DFT (LDA) predicts that orthorhombic antipolar ZrO₂ (space group No. 61, Pbca) containing barium on 6.25% of its cation sites and charge-balancing oxygen vacancies on 3.12% of its O sites (epitaxially strained to the (001) plane of the polar phase at 0% biaxial strain, in its own lowest-energy orientation, single Zr₃₀Ba₂O₆₂ SQS) (remark: not checked against measurements) has a shortest edge of the pseudocubic cell of 5.012 Å, a middle edge of the pseudocubic cell of 5.082 Å and a longest edge of the pseudocubic cell of 5.254 Å. DFT (PBEsol) predicts that scandium and phosphorus co-doped HfO₂, antipolar orthorhombic phase (Pbca), at 6.25% and 6.25% of cation sites, respectively (zero stress, one Hf₂₈Sc₂P₂O₆₄ special quasirandom structure (SQS)) (remark: not checked against measurements) has a shortest edge of the pseudocubic cell of 5.014 Å, a middle edge of the pseudocubic cell of 5.063 Å and a longest edge of the pseudocubic cell of 5.190 Å. DFT (PBEsol) predicts that antipolar orthorhombic (Pbca) Hf0.5Zr0.5O2 with Pr on 6.25% of the cation sites and compensating vacancies on 1.56% of the O sites (stress-free, one quasi-random Hf15Zr15Pr2O63 cell) (remark: not checked against measurements) has a shortest edge of the pseudocubic cell of 5.033 Å, a middle edge of the pseudocubic cell of 5.098 Å and a longest edge of the pseudocubic cell of 5.257 Å. r2SCAN+rVV10 gives Y-Mo co-doped m-ZrO₂ (P21/c), 6.25 cat% Y and 3.12 cat% Mo (zero stress, one Zr₂₉Y₂MoO₆₄ special quasirandom structure (SQS)) (remark: not checked against measurements) a shortest edge of the pseudocubic cell of 5.137 Å, a middle edge of the pseudocubic cell of 5.242 Å and a longest edge of the pseudocubic cell of 5.295 Å. DFT (PBEsol) predicts that orthorhombic antipolar HfO₂ (space group No. 61, Pbca) containing erbium on 6.25% of its cation sites and charge-balancing oxygen vacancies on 1.56% of its O sites (epitaxially strained to the (111) plane of the polar phase at -2% biaxial strain, in its own lowest-energy orientation, single Hf₃₀Er₂O₆₃ SQS) (remark: not checked against measurements) has a shortest edge of the pseudocubic cell of 4.992 Å, a middle edge of the pseudocubic cell of 5.033 Å and a longest edge of the pseudocubic cell of 5.182 Å. DFT (LDA) gives N-doped Pca2₁ ZrO₂ with N substituting on 3.12% of the anion sublattice and compensating O vacancies on 1.56% of O sites (sharing the in-plane lattice of the polar phase's (001) film at 0% biaxial strain, in the orientation where its own energy is lowest, Zr₃₂O₆₁N₂ computational cell) (remark: not checked against measurements) a shortest edge of the pseudocubic cell of 5.020 Å, a middle edge of the pseudocubic cell of 5.050 Å and a longest edge of the pseudocubic cell of 5.208 Å. r2SCAN+rVV10 gives scandium and vanadium co-doped HfO₂, antipolar orthorhombic phase (Pbca), at 9.38% and 9.38% of cation sites, respectively (zero stress, one Hf₂₆Sc₃V₃O₆₄ special quasirandom structure (SQS)) (remark: not checked against measurements) a shortest edge of the pseudocubic cell of 4.950 Å, a middle edge of the pseudocubic cell of 5.021 Å and a longest edge of the pseudocubic cell of 5.186 Å. DFT (LDA) gives t-phase HfO₂ (space group P42/nmc) with 3.12 cation% Ba and 6.25 cation% Ta (zero stress, one Hf₂₉Ta₂BaO₆₄ special quasirandom structure (SQS)) (remark: not checked against measurements; the tetragonal cell is distorted, and is tetragonal only on average) a shortest edge of the pseudocubic cell of 5.049 Å, a middle edge of the pseudocubic cell of 5.051 Å and a longest edge of the pseudocubic cell of 5.103 Å. r2SCAN+rVV10 predicts that polar orthorhombic (Pca21) HfO2 with Ce on 12.5% of the cation sites (clamped to the polar phase's (111) plane at 0% biaxial strain, in its own lowest orientation, one quasi-random Hf28Ce4O64 cell) (remark: not checked against measurements) has a shortest edge of the pseudocubic cell of 5.077 Å, a middle edge of the pseudocubic cell of 5.110 Å and a longest edge of the pseudocubic cell of 5.268 Å. DFT (r2SCAN) predicts that vacancy-compensated Mg-doped Pca2₁ Hf₀.₅Zr₀.₅O₂, Mg on 6.25% of cation sites and vacancies on 3.12% of O sites (epitaxially strained to the (001) plane of the polar phase at -2% biaxial strain, in its own lowest-energy orientation, single Hf₁₅Zr₁₅Mg₂O₆₂ SQS) (remark: not checked against measurements) has a shortest edge of the pseudocubic cell of 4.955 Å, a middle edge of the pseudocubic cell of 5.132 Å and a longest edge of the pseudocubic cell of 5.268 Å. DFT (r2SCAN) predicts that vacancy-compensated Ba-doped Pca2₁ HfO₂, Ba on 6.25% of cation sites and vacancies on 3.12% of O sites (epitaxially strained to the (111) plane of the polar phase at -2% biaxial strain, in its own lowest-energy orientation, single Hf₃₀Ba₂O₆₂ SQS) (remark: not checked against measurements) has a shortest edge of the pseudocubic cell of 4.994 Å, a middle edge of the pseudocubic cell of 5.090 Å and a longest edge of the pseudocubic cell of 5.257 Å. DFT (r2SCAN) predicts that t-phase Hf₀.₅Zr₀.₅O₂ (space group P42/nmc) with 9.38 cation% La and 9.38 cation% V (zero stress, one Hf₁₃Zr₁₃La₃V₃O₆₄ special quasirandom structure (SQS)) (remark: not checked against measurements; the tetragonal cell is distorted, and is tetragonal only on average) has a shortest edge of the pseudocubic cell of 5.134 Å, a middle edge of the pseudocubic cell of 5.163 Å and a longest edge of the pseudocubic cell of 5.242 Å. DFT (r2SCAN) predicts that orthorhombic antipolar ZrO₂ (space group No. 61, Pbca) containing gallium on 6.25% of its cation sites and charge-balancing oxygen vacancies on 1.56% of its O sites (epitaxially strained to the (111) plane of the polar phase at +3% biaxial strain, in its own lowest-energy orientation, single Zr₃₀Ga₂O₆₃ SQS) (remark: not checked against measurements) has a shortest edge of the pseudocubic cell of 5.113 Å, a middle edge of the pseudocubic cell of 5.154 Å and a longest edge of the pseudocubic cell of 5.305 Å. r2SCAN+rVV10 gives antipolar orthorhombic (Pbca) Hf0.5Zr0.5O2 with Ho on 18.8% of the cation sites and compensating vacancies on 4.69% of the O sites (stress-free, one quasi-random Hf13Zr13Ho6O61 cell) (remark: not checked against measurements; the antipolar phase is strongly distorted; a more distorted form of the stress-free antipolar phase is lower) a shortest edge of the pseudocubic cell of 5.098 Å, a middle edge of the pseudocubic cell of 5.144 Å and a longest edge of the pseudocubic cell of 5.219 Å. DFT (r2SCAN) gives orthorhombic antipolar Hf₀.₅Zr₀.₅O₂ (space group No. 61, Pbca) containing lutetium on 6.25% of its cation sites and charge-balancing oxygen vacancies on 1.56% of its O sites (epitaxially strained to the (001) plane of the polar phase at +2% biaxial strain, in its own lowest-energy orientation, single Hf₁₅Zr₁₅Lu₂O₆₃ SQS) (remark: not checked against measurements) a shortest edge of the pseudocubic cell of 4.964 Å, a middle edge of the pseudocubic cell of 5.163 Å and a longest edge of the pseudocubic cell of 5.377 Å. DFT (LDA) gives the non-polar Pbcn phase of HfO₂ with 6.25% of the cations replaced by Mg and 12.5% by Ta (zero stress, one Hf₂₆Ta₄Mg₂O₆₄ special quasirandom structure (SQS)) (remark: not checked against measurements) a shortest edge of the pseudocubic cell of 4.872 Å, a middle edge of the pseudocubic cell of 5.108 Å and a longest edge of the pseudocubic cell of 5.583 Å.